Rh thermal ALD process Rh(CH2CHCH2)(CO)2/CH3CH2I/H2 on Rh(111), doses: 10 Pa for 2 s then 100 Pa for 10 s then 100 Pa for 10 s, with 5 s purges; a mean-field microkinetic model on rev-vdW-DF2 (worse than guessing on published processes) (remark: this model missed its lab check; the model has no sink for the precursor's carbon, so any that stays limits growth; unlimited, CVD-like growth from an endless supply of gas, with solid C favoured); net number of Rh atoms deposited per unit area per cycle at 300 °C: 17 atoms/nm²; net number of Rh atoms deposited per unit area per cycle at 400 °C: 300 atoms/nm²
thermal ALD of RhSi on silicon-terminated RhSi(011) (MnP structure type, b < a < c) with RhF6 as the precursor followed by SiH2Cl2 as the co-reactant, doses: 10 Pa for 2 s then 100 Pa for 10 s, with 5 s purges; a mean-field microkinetic model on rev-vdW-DF2 (worse than guessing on published processes) (remark: this model missed its lab check; some by-products' volatility is assumed; saturation is unsure, as dense layers rebuild the surface; no growth of RhSi; that may be false, as this functional puts deposition too far uphill); net number of Rh atoms deposited per unit area per cycle at 200 °C: 0.00 atoms/nm²; net number of Si atoms deposited per unit area per cycle at 200 °C: 0.00 atoms/nm²